Computed values

1. polar orthorhombic (Pca21) ZrO2 with Mg on 6.25% of the cation sites and compensating vacancies on 3.12% of the O sites, stress-free, one quasi-random Zr30Mg2O62 cell, uniform polarization reversal through the tetragonal structure: r2SCAN+rVV10 average volume per cation in the transition-state structure 33.72 Å^3, calculated band gap Eg (at the transition state) 4.3 eV
2. bare W(100), one impact of a neutral 8 eV He atom, incident along the normal, on a line that passes 1.41 Å from W at the top and 1.74 Å from W at the top, slab at 0 K, depths below the host's highest atom, negative above it: r2SCAN molecular dynamics (remark: the total energy wasn't well conserved; one trajectory, not a mean) slab KE at t = 24.2 fs 0.27 eV, slab KE at t = 27.3 fs 0.45 eV, slab KE at t = 36.1 fs 0.55 eV, slab KE at t = 39.7 fs 0.51 eV, slab KE at t = 43.2 fs 0.47 eV, slab KE at t = 50 fs 0.36 eV
3. amorphous In-Ga-Zn-O (In:Ga:Zn = 4:2:3), O atom (bonded to 2 In and 2 Zn; 2.64 Å from the defect) at an O vacancy holding one H (charge +1; as H on metal; the missing O was bonded to 2 In and 1 Zn; nearest metals In at 2.0 Å, Zn at 2.1 Å, In at 2.1 Å, Ga at 3.5 Å and In at 3.5 Å): r2SCAN (remark: such values missed their lab check; a learned potential made the glass) ¹⁷O quadrupole coupling C_Q (eQV_zz/h) 1.60 MHz, quadrupole asymmetry parameter η 0.39
4. MgO (Fm-3m), cleavage on the (110) plane, cut between atomic planes 1.48 Å apart, with Mg and O outermost on both sides: r2SCAN (remark: not checked against measurements) work of cleavage into two relaxed (1×1) surfaces 5.03 J/m2, unrelaxed cleavage energy (total for both faces) 5.39 J/m2, ideal cleavage strength (rigid separation) 36.3 GPa, crack opening at the maximum of the traction–separation curve 0.56 Å, unrelaxed cleavage energy per broken bond 1.05 eV
5. an isolated pair of neutral Ni and Ag atoms, lowest electronic state found, the interaction energy over the bare nuclei's repulsion: scalar-relativistic r2SCAN (remark: not checked against measurements) screening function at r = 0.7 Å 0.0217, screening function at r = 0.8 Å 0.0147, screening function at r = 0.9 Å 0.0102, screening function at r = 1 Å 0.00717, screening function at r = 1.1 Å 0.00500, screening function at r = 1.2 Å 0.00344
6. bare, unpassivated NiSi(010) (space group No. 62, Pnma setting, b shortest), Mo atom (in Cl3MoO; bonded to O and 3 Cl, and to Si of the surface) of reacted MoOCl4 (split into Cl3MoO (on Ni and Si) and Cl (on Si)), θ = 0.89 nm⁻²: RPBE ΔSCF on r2SCAN+rVV10 geometries (remark: not checked against measurements; the thin slab distorts; the surface is metastable, as it has a lower form; other products may be lower; less sure for a transition metal in a compound) Mo 3d5/2 binding energy shift vs. gaseous MoOCl4 (reference Mo bonded to O and 4 Cl) after adding the work function of the surface without the adsorbate -6.54 eV
7. gas-phase bond fission of SiFI yielding SiF + I: CCSD(T)//ωB97X-D3(BJ) (remark: not checked against measurements) bond dissociation energy at 0 K 3.02 eV
8. intermediate complex in the ligand exchange MoO2Cl2 + AlH3 → MoH(O)2Cl + AlH2Cl in the gas phase, singlet state, old and new bonds both present: PBE0-D3(BJ)//ωB97X-D3(BJ) (remark: not checked against measurements) enthalpy relative to the separated reactants at 298 K -95.8 kJ/mol
9. pristine Mo(110), O atom (in C5MoO5; bonded to C; one of 2 alike) of the adsorbed product of the step Mo(CO)6 → Mo(CO)5* + CO*, θ = 0.89 nm⁻²: r2SCAN+rVV10 (remark: the product may have lower forms) interatomic distance between bonded O and C atoms 1.14 Å, Δz above the uppermost heavy atom of the adsorbate-free surface 3.8 Å
10. gas-phase ion-pair formation e⁻ + CHCl=CHCl → CHClCH⁺ (rearranged) + Cl⁻ + e⁻, parent molecule: (Z)-1,2-dichloroethylene: r2SCAN-D4//ωB97X-D3(BJ) (remark: not checked against measurements) Eth (thermochemical, 0 K) 8.35 eV
11. amorphous InGaZnO4, O atom (bonded to 1 Ga and 2 Zn; 3.00 Å from the defect) at an O vacancy holding one H (charge +1; as H on metal; the missing O was bonded to 1 In, 1 Ga and 2 Zn; nearest metals Zn at 2.1 Å, Ga at 2.1 Å, In at 2.1 Å, Zn at 2.3 Å and Zn at 3.3 Å): LAK on r2SCAN geometries (remark: such values missed their lab check; a learned potential made the glass; the sign means little, as η is near 1) ¹⁷O quadrupole coupling C_Q (eQV_zz/h) -3.22 MHz
12. thermal atomic layer deposition of Rh on Rh(211) from Rh(acac)(CO)2 and H2O, with the metal precursor dosed first, doses: 10 Pa for 2 s then 100 Pa for 10 s, with 5 s purges, acac: acetylacetonate: a mean-field microkinetic model on r2SCAN+rVV10//rev-vdW-DF2 (worse than guessing on published processes) (remark: this model missed its lab check; every site acts as a step edge in the model; the precursor already loosens a ligand as it lands; the model has no sink for the precursor's carbon, so any that stays limits growth; saturation is unsure, as dense layers rebuild the surface; the slab's lower magnetic state isn't used; near this end, the cycles swing, perhaps falsely, and their mean is taken) T_min of the ALD window (scan range 50–400 °C) 125 °C
13. a-HfO2 with an OH site density of 6.7 sites/nm², tetrakis(dimethylamido)hafnium adsorbed on a full inhibitor layer of iodoethane (bound by EtI → C2H5* + I*; 1.7 per nm²), less one molecule per cell,, 1.19 nm² supercell: ωB97M-V//r2SCAN+rVV10 (remark: not checked against measurements; includes a rearrangement of the surface; one patch of a glass that a learned potential made) E_ads of the molecule (negative = bound) -1.74 eV
14. Cu (copper) (Fm-3m, no. 225), pair of substitutional ruthenium (replacing copper) and interstitial carbon atoms, supercell size: 108 sites: r2SCAN (remark: not checked against measurements; only an order of magnitude, with no vibrational entropy) common logarithm of the equilibrium pair formation constant at 100 °C (pairs over the product of unbound solutes, each normalised per host atom, at infinite dilution) 14.7, common logarithm of the equilibrium pair formation constant at 400 °C (pairs over the product of unbound solutes, each normalised per host atom, at infinite dilution) 8.5
15. surface reaction NH3(ads) + Cl(ads) → NH2(ads) + HCl(ads) on Co/Si-terminated CoSi(100): RPBE//rev-vdW-DF2 reaction barrier referenced to the separately adsorbed reactants 1.24 eV
16. half-Heusler HfRuSb, cell and coordinates from the r²SCAN meta-GGA: PBEsol average carrier speed at the Fermi level 3.50 ×10⁵ m/s
17. gas-phase Ru(CO)4(OH2) fragmentation yielding Ru(CO)4 and H2O: r2SCAN-D4//ωB97X-D3(BJ) (remark: not checked against measurements) bond dissociation energy at 0 K 0.37 eV
18. fluorinated wurtzite-phase ZnO(10-10) in a rearranged configuration with surface fluorine, at an adsorbed HF loading of 4.5/nm², 1.34 nm² surface cell: r2SCAN+rVV10 (remark: a rebuilt layer, which a real surface needn't reach; from a provisional projection) mean ICOHP per H–O bond, added H with 1 O neighbours -9.45 eV, average covalent bond order ICOBI between H and O for newly added H bonded to 1 O 0.76
19. diffusion of the interstitial O along the coincidence interface of Al3Sc(111) with O-terminated α-quartz SiO2(0001), surface cell ratio 3:4, misorientation 30°, ε1 = 1.7% and ε2 = 1.7% in SiO2: RPBE (remark: the same calculation in r2SCAN missed its lab check; an idealized interface; a lower structure may exist) migration barrier Em, [10-1] direction 1.74 eV, migration barrier Em, [-12-1] direction 1.74 eV, lowest activation energy for migration along the boundary minus that in the bulk 1.22 eV, migration barrier in the easiest direction minus the bulk's, plus the segregation energy -1.08 eV
20. gaseous Si(nPr)F3, name: trifluoro(propyl)silane: binary-encounter-Bethe (BEB) theory on Hartree-Fock orbitals with an ωB97M-V threshold (remark: not checked against measurements) peak total electron-impact ionisation cross-section 12.2 Å², electron kinetic energy at the ionisation cross-section peak (E_peak) 92 eV
21. Si3H8 adsorbed on Si-terminated C49-TiSi2(021) (axes a < c < b): optB88-vdW//rev-vdW-DF2 (remark: the same calculation in rev-vdW-DF2 missed its lab check; an adsorbate has partly split) surface binding energy of the adsorbate, Eb (negative if bound) -0.83 eV, formation energy (reference species: SiH4(g), H2(g)) -0.63 eV
22. wurtzite Al0.67Sc0.33N doped with 4.17% In on the cation sites, 0 GPa, Al30Sc16In2N48 quasirandom supercell, single configuration, one polar domain: HSE06 (remark: not checked against measurements) stiffness matrix element C11 308 GPa, stiffness matrix element C12 148 GPa, stiffness matrix element C13 132 GPa, stiffness matrix element C33 207 GPa, stiffness matrix element C44 101 GPa
23. electron-impact ion-pair formation from gas-phase GaCl(AsH3) giving Ga(AsH3)⁺ and Cl⁻: ωB97M-V//ωB97X-D3(BJ) (remark: not checked against measurements) Eth (thermochemical, 0 K) 6.51 eV
24. c-boron monoarsenide, Mo-on-B substitution, q = +1, 2 unpaired spins, without phonon-carrier scattering: r2SCAN + T-matrix and Boltzmann transport (remark: this method missed its lab check on dopants that give free carriers; leaves out scattering by the defect's spin or reorientation) phonon thermal conductivity at room temperature and a defect density of 1 × 10¹⁷ cm⁻³ 1410 W/(m K), phonon heat conductivity for 1 × 10¹⁸ defects per cubic centimetre at room temperature 1140 W/(m K), κL at room temperature with 1 × 10¹⁹ defects/cm³ 462 W/(m K), phonon thermal conductivity at room temperature and a defect density of 1 × 10²⁰ cm⁻³ 116 W/(m K)